We ran r2SCAN+U on Cu$_3$BrF$_4$ [#2] and found that its magnetic moment is 0.00 μB per atom.